{"compound": "LaRhGa", "space_group": "P-62m", "system": "(10-10) surface, 6.1 Å film", "method": "PBEsol", "D(E) averaged from about 0.2 eV below to about 0.2 eV above EF [states/eV per atom]": 0.664}
{"compound": "Ta8Ca8SO27", "space_group": "Pmm2, #25", "method": "HSE06", "cell length a [Å]": 7.360, "lattice parameter b [Å]": 7.590, "unit cell dimension c [Å]": 10.43}
{"compound": "Y4Ba4SbAs3", "space_group": "Amm2, #38", "method": "r2SCAN", "average bond length from Sb to its 4 closest atoms [Å]": 3.225}
{"compound": "(11-20)-oriented Zn3Hg2Se3Te2 surface", "space_group": "R3m, #160", "system": "4.2 Å film", "method": "PBEsol", "calculated band gap [eV]": 1.77}